A surface W atom (bonded to 10 W, and to Cl of the adsorbate; level with the adsorbate-free surface's top heavy atom; one of 5 alike) beside reacted Si2Cl6 (split into ClSi (on W), Cl2Si (on W) and 3 × Cl (on W)) on pristine W(110) (areal coverage of 0.88 per square nanometer) was studied in RPBE ΔSCF on r²SCAN+rVV10 geometries (remark: its lab check passed, but had no case like this; other products may be lower), where its core-level W 4f7/2 binding energy (from the Fermi level, calibrated to one measured line) equals 31.22 eV and its core-level W 4f7/2 binding-energy shift (relative to the substrate's own line) equals -0.17 eV.